compound & case & theory & remark & result \\
\hline
H-terminated Si(100)-(2×1) (one H per dimer atom) & etch step (*Si)2(*SiH)Si• + CF4(g) → (*Si)2(*SiH)SiF + CF3(g) (the dangling bond taking F from CF4), 1.18 nm² cell & transition-state theory on r2SCAN+rVV10 & this method missed its lab check on barriers; semilocal DFT tends to lower or remove radicals' barriers & decadic logarithm of the barrier-crossing frequency per vacant site in s⁻¹ from the gas at 1 Torr and 25 °C -16.0; decadic logarithm of the barrier-crossing frequency per vacant site in s⁻¹ from the gas at 1 Torr and 250 °C -7.6; decadic logarithm of the barrier-crossing frequency per vacant site in s⁻¹ from the gas at 1 Torr and 600 °C -2.9; log10 of the rate constant in s⁻¹ for passage from the adsorbed state through the TS at 25 °C -8.6; log10 of the rate constant in s⁻¹ for passage from the adsorbed state through the TS at 250 °C 0.6 \\
α-cristobalite SiO$_{2}$(101) with a single-silanol density of 4.9 nm⁻² & reaction O-H* + BF3 → O-BF2* + HF (first ligand exchange), 1.63 nm² cell & transition-state theory on HSE06-D3(BJ)//r2SCAN+rVV10 with a CCSD(T) cluster correction & r2SCAN+rVV10 missed its lab check on barriers & log10 of the number of barrier crossings per second per free site from the gas at 1 Torr and 100 °C -1.5; log10 of the number of barrier crossings per second per free site from the gas at 1 Torr and 200 °C -1.1; log10 of the number of barrier crossings per second per free site from the gas at 1 Torr and 300 °C -0.8; log10 of the number of barrier crossings per second per free site from the gas at 1 Torr and 400 °C -0.6; lg(k/s⁻¹) for passage over the barrier from the adsorbed state at 100 °C 2.5; lg(k/s⁻¹) for passage over the barrier from the adsorbed state at 200 °C 4.5 \\
2×1-reconstructed Ge(001), otherwise H-terminated & reaction Si2Cl6(g) → Si2Cl5* + Cl* (dissociative adsorption) at the two atoms of one dimer (bare Ge and bare Ge), 2.56 nm² cell & transition-state theory on rev-vdW-DF2//r2SCAN+rVV10 & r2SCAN+rVV10 missed its lab check on barriers; a barrierless path may exist & log10 of the number of barrier crossings per second per free site from the gas at 1 Torr, 300 °C -0.2; log10 of the number of barrier crossings per second per free site from the gas at 1 Torr, 400 °C -0.1; log10 of the number of barrier crossings per second per free site from the gas at 1 Torr, 500 °C 0.0; common logarithm of the rate constant in s⁻¹ for the adsorbed reactant to cross the barrier at 300 °C 8.2; common logarithm of the rate constant in s⁻¹ for the adsorbed reactant to cross the barrier at 400 °C 8.8; common logarithm of the rate constant in s⁻¹ for the adsorbed reactant to cross the barrier at 500 °C 9.2 \\